Calculated properties

TiS<sub>5</sub> (space group #63) was studied in MACE-MPA-0+D3(BJ) (machine-learned potential), where its V/N equals 20 Å³/atom.
a (010)-oriented Ca<sub>2</sub>AuGa surface (space group #38) (thickness t = 6.1 Å) was studied in r2SCAN, where its electronic DOS in a window of about ±0.2 eV centered on the Fermi energy equals 0.793 states/eV per atom.
InGaAl2P4(100) surface (space group I-42m) (thickness t = 5.6 Å) was studied in optB88-vdW, where its VBM depth below vacuum equals 5.5 eV.
Within optB88-vdW, Na on the Hf site (Na<sub>Hf</sub>) in ordered Hf<sub>0.25</sub>Zr<sub>0.75</sub>Bi (space group #59) (1/4 substitution) is found to have an electronic DOS in a window of about ±0.4 eV centered on the Fermi energy of 0.587 states/eV per atom.